First-principles data

PBEsol ΔSCF on r2SCAN+rVV10 geometries run on bare amorphous Al2O3, surface Al atom (bonded to 3 O, and to O of the adsorbate; 0.1 Å below the adsorbate-free surface's top heavy atom) beside reacted acetic acid (split into C2H3O2 (on Al) and H (on O)), coverage 0.90 per nm² (remark: one small patch, and a learned potential made the glass; other products may be lower) finished: Al 2p3/2 BE shift from the substrate signal = -0.13 eV
r2SCAN + T-matrix run on zincblende gallium monoarsenide in F-43m, no. 216, Au in an interstitial position (Au_i), defect charge of +1 (remark: not checked against measurements; the defect's scattering is probably a little low; a charged defect's resonance can depend on the cell's size) finished: lowest-lying phonon scattering resonance frequency, phase-shift derived, sharp or broad = 1.1 THz
optB88-vdW//rev-vdW-DF2 run on dissociation of adsorbed NiCl2 into adsorbed NiCl and Cl on C2H5-precovered Al/Ni-terminated NiAl(110) (5.3 C2H5/nm²), simulation cell of 0.94 nm² in the surface plane (remark: this method puts whole depositions too far uphill; the layer rearranges into a lower form than its reference; an adsorbed state may be short-lived; the layer has a lower arrangement that the search missed) finished: ΔE of reaction with adsorbates at infinite separation = -0.80 eV
ωB97M-V/C-PCM//B3LYP-D4 run on the aqueous oxidation of the Ge-Si bond of GeH2(SiH3)-SiH3 (a cluster model of SiGe) by H2O2, 6 further explicit waters, etchant at 1 mol/L, multistep oxidation (remark: this method missed its lab check) finished: G(reactant complex) − G(separated reactants) at 25 °C = 34.3 kJ mol⁻¹, Gibbs free energy of the first transition state (Si-O bond formation) relative to the separated reactants at 25 °C = 103.7 kJ mol⁻¹, Gibbs free energy change from the isolated reactants to the first intermediate, in which the bond remains intact, at 25 °C = 99.1 kJ mol⁻¹, ΔG‡(TS2) with respect to the separated reactants for Ge–Si bond scission at 25 °C = 137.8 kJ mol⁻¹, Gibbs free energy of the second intermediate (bond cleaved, nothing in its place) relative to the separated reactants at 25 °C = 110.8 kJ mol⁻¹, Gibbs energy of the third transition state relative to the separated reactants (Ge-O forms, O-O breaks and H transfer, 25 °C) = 133.7 kJ/mol
GGA-PBEsol run on cobalt metal in P63/mmc, no. 194, (0001)[1-100] shear superimposed on a constant hydrostatic tensile stress of 2 GPa, other stress components relaxed, stress and strain relative to the hydrostatic state finished: total magnetic moment per 2-atom cell at 10.5% shear strain = 3.19 μ_B, total magnetic moment per 2-atom cell at 14% shear strain = 3.24 μ_B
HSE06 ΔSCF on r2SCAN+rVV10 geometries run on clean monoclinic HfO2(001) slab, surface Hf atom (bonded to 6 O, and to Cl of the adsorbate; 1.1 Å below the adsorbate-free surface's top heavy atom) beside intact adsorbed ZrCl4, at a coverage of 0.95/nm² (remark: its lab check passed, but had no case like this; the surface is metastable, as it has a lower form; partly dissociated, with a bond stretched by over 18%; its calibration, in a metal, may not carry over; a bond of the surface opens; less sure for a transition metal in a compound) finished: EB(Hf 4f7/2) (adsorbate-free surface E_vac = 0, calibrated to one experimental line) = 22.27 eV
RPBE + harmonic transition-state theory on rescaled r2SCAN geometries and vibrations run on TiAlN2 in I41/amd, no. 141, Cl diffusing interstitially, resting configuration: Cl substituting for N, displaced N atom pushed off its site, maximum-diffusivity direction within the (001) plane, P_HCl = P_H2 = 1 bar, dilute solution assumed, no compound formed (remark: not checked against measurements; the small cell strains the interstitial, raising its energy; the small cell strains the saddle, raising its energy; a lower path may have been missed) finished: log10 permeability in atoms/(m·s) at 100 °C = -137.6, log10 permeability in atoms/(m·s) at 400 °C = -68.9, log10 permeability in atoms/(m·s) at 800 °C = -37.0
LDA run on antipolar o-HfO2 (Pbca) with 6.25% Sc cation substitution compensated by 1.56% vacancies on the O sublattice, epitaxially strained to the (111) plane of the polar phase at 0% biaxial strain, in its own lowest-energy orientation, single Hf30Sc2O63 SQS (remark: not checked against measurements) finished: min(apc, bpc, cpc) = 4.961 angstrom, intermediate-length cell edge in the pseudocubic setting = 5.008 angstrom, largest pseudocubic lattice parameter = 5.181 angstrom
harmonic transition-state theory on r2SCAN+rVV10//rev-vdW-DF2 run on reaction Ru(C6H6)(chd)* → Ru(cyclo[CCHCHCHCHCH])(chd)* + H* on Ru(10-15) precovered with 1.2 chd per nm², 1.69 nm² cell, chd: 1,3-cyclohexadiene (remark: the same calculation in rev-vdW-DF2 missed its lab check on clean surfaces' barriers; may be too fast, as any rise to the separated fragments isn't counted) finished: log10 of the reactive uptake coefficient at 300 °C, excluding site blocking by the layer = 0.0
G0W0@ωB97X-D3(BJ)//ωB97X-D3(BJ) run on gaseous InCl(PH3), name: chloro(phosphine)indium (remark: not checked against measurements) finished: vertical ionization energy from occupied level 2 (counted from the HOMO, degenerate levels as one) = 10.2 eV, vertical ionization energy from occupied level 3 (counted from the HOMO, degenerate levels as one) = 10.5 eV, vertical ionization energy from occupied level 4 (counted from the HOMO, degenerate levels as one) = 11.0 eV, vertical ionization energy from occupied level 5 (counted from the HOMO, degenerate levels as one) = 13.0 eV, vertical ionization energy from occupied level 6 (counted from the HOMO, degenerate levels as one) = 14.2 eV, vertical ionization energy from occupied level 7 (counted from the HOMO, degenerate levels as one) = 21.2 eV
HSE06 run on magnesium substituting for indium near the interface of amorphous HfO2 on amorphous In3GaZn2O8, 1.1 Å from interface 2 in a-In3GaZn2O8, coordinated by 6 O (remark: one site in one model; involves a charge at which the stack's own anions bond to each other; not converged with the cell's size; this method missed its lab check) finished: disproportionation energy U_eff for 2 D^q → D^(q+1) + D^(q−1), q = 0 = -0.74 eV
r2SCAN on HSE06 geometries run on monoclinic zirconium(IV) oxide, Ni dopant on a Zr site (NiZr), defect charge -1, electron spin 1/2, point symmetry ~C1 finished: spin population summed over all Ni atoms = 0.96 electrons, spin population summed over all O atoms = 0.02 electrons, spin population summed over all Zr atoms = 0.02 electrons
r2SCAN molecular dynamics run on clean Al(110) surface after addition of 2.2 O/nm², recoil ejection of AlO from the surface, outward-normal kick to the whole AlO group incl. shared ligands, 6 Al-Al, 1 Al-O and 2 O-Al bonds to the surface, Al 1.29 Å below the highest atom, 0.90 nm² cell, 0 K, single trajectory at 8.59 eV recoil, departing fragment = kicked atoms plus ligands still attached, minus any that broke away finished: maximum backward pull on the departing fragment = 4.49 eV/Å, upward displacement of the departing fragment at the peak retarding force = 0.61 angstrom
r2SCAN+rVV10 run on intact Al–O bond close to the Al2O3/In0.5Ga0.5As(001) interface with As termination, 1.0 Å into the amorphous Al2O3 from interface 1, the upper As-terminated (001) face of In0.5Ga0.5As against Al2O3, total charge 0, reaction: Al-O + HCl → Al-Cl + H-O (remark: one path at one site in one model; the bonds that change differ from those named; an end point may not be fully relaxed; more than one step, with one saddle converged; not checked against measurements) finished: activation energy for the reverse reaction, Ea,r = 1.92 eV
ωB97M-V//r2SCAN+rVV10 run on EtSH adsorbed on α-cristobalite SiO2(101) with 4.9 OCH3 per nm², coverage 0.61 per nm², reacted: split into C3H8S (with CH3 from the surface, unbound) and H (on O), 1 S-H bond opened (remark: not checked against measurements; other products may be lower) finished: energy change on reactive adsorption of the gas-phase molecule (negative if exothermic) = -1.06 eV
ωB97M-V//ωB97X-D3(BJ) run on the gas-phase protolysis SiCl2F2 + HF → SiClF3 + HCl (remark: this method missed its lab check on activation energies) finished: ΔH‡(298 K) relative to separated reactants on the singlet surface = 101.3 kJ mol⁻¹
r²SCAN run on H-doped Σ5 (310)[001] symmetric tilt grain boundary of bcc W, site of lowest segregation energy, one solute atom per 0.79 nm² finished: nearest W neighbour distance from the H solute = 1.95 angstrom, Bader charge on the H solute atom = -0.46 e, Voronoi cell volume of the H solute = 10.8 Å^3
PBEsol on HSE06 geometries run on SiO2 on Si3N4, O vacancy (charge 0; 0.4 Å into the amorphous SiO2 from the interface; nearest its centre are Si at 1.4 Å, Si at 1.4 Å and O at 2.3 Å) in a stack (remark: atoms' shifts narrowly missed their lab check; one small model of the interface) finished: defect-induced ΔEB(Si 2p) (initial state, one atom 1.4 Å from the defect center, lower of 2 distinct values there) = -0.27 eV, change in Si 2p binding energy on introducing the defect (initial-state model, single atom, higher in value of 2 kinds of site 1.4 Å from the defect centre) = -0.06 eV, O 1s ΔBE due to the defect (initial state, single atom, r = 2.3 Å from the defect centre) = 0.09 eV, O 1s ΔBE due to the defect (initial state, single atom, r = 2.4 Å from the defect centre) = 0.01 eV, O 1s ΔBE due to the defect (initial state, single atom, r = 2.5 Å from the defect centre) = 0.06 eV, O 1s ΔBE due to the defect (initial state, single atom, r = 2.6 Å from the defect centre) = -0.08 eV
rev-vdW-DF2 run on PF3 on Al-terminated Ni2Al3(10-11) (remark: an adsorbate has partly split; some starts fell apart, so it may be short-lived) finished: ZPE change on adsorption = -0.02 eV, net adsorbate charge (Bader partitioning of the electron density) = -1.79 e, adsorption-induced work function change at a coverage of one adsorbate per 1.21 nm² = 0.50 eV, wavenumber of the stiffest harmonic adsorbate mode = 736 cm-1
HSEsol run on hafnon (hafnium(IV) silicate), Y–Y defect pair (YHf–YHf), most favourable atomic arrangement for each defect charge (remark: the pair may not be bound; not checked against measurements) finished: lowest principal value of the defect elastic dipole, q = -2, Fermi energy at the valence-band maximum (expansion positive) = 26.4 eV, second-largest principal value of the elastic dipole tensor Pij at q = -2 with the Fermi level at the valence band edge (positive sign for expansion) = 26.9 eV, highest elastic dipole principal value for the defect with charge -2, Fermi level at the top of the valence band (expansion positive) = 29.2 eV
rev-vdW-DF2 run on single Mo adatom supported on a WS2 monolayer sheet, no chemical reaction with the support (remark: the same calculation in r2SCAN+rVV10 missed its lab check) finished: adatom adsorption energy vs. free atom, sign chosen so that positive means bound = 1.22 eV
ωB97X-D3(BJ) run on first-order saddle point on the gas-phase ligand-exchange pathway from Mo(CH2CHCH2)4 + SiH2Cl2 to Mo(CH2CHCH2)3Cl + SiH2ClCH2CHCH2, singlet pathway finished: distance between the Mo and C atoms of the bond being broken = 2.56 angstrom, Mayer bond order of the scissile molybdenum–carbon bond = 0.71, distance between the Si and Cl atoms of the bond being broken = 2.35 angstrom, Mayer bond order of the scissile silicon–chlorine bond = 0.70, length of the forming Mo–Cl bond = 4.22 angstrom, Mayer's bond order for the nascent molybdenum-chlorine bond = 0.04
r2SCAN+rVV10 run on bilayer van der Waals heterostructure of CdCl2 on SnSe2 with parallel AbC AbC stacking, anion positions in capital letters, lowest plane first, strained to remove the lattice mismatch (remark: not checked against measurements) finished: Ev relative to the top-surface vacuum level (maximum at k = 0.25 × ΓM from Γ) = -6.267 eV, VBM weight on layer 1 from the bottom = 100 %, VBM weight on layer 2 from the bottom = 0.00 %, CBM at M vs. vacuum (top surface) = -5.153 eV, contribution of layer 1 from the bottom to the conduction band minimum = 99 %, contribution of layer 2 from the bottom to the conduction band minimum = 1 %
r2SCAN+rVV10 run on H-passivated diamond(111), one H on each top C atom, etch step (*C)3CH + H2O(g) → (*C)2CH(OH) + *CH (H2O breaking the C-C back bond), periodic slab with a lateral area of 0.88 nm² finished: change in outward dipole moment per cell from the initial surface to the transition state = -0.42 e Å, outward supercell dipole with surface-bound products minus that of the starting surface = -0.18 e Å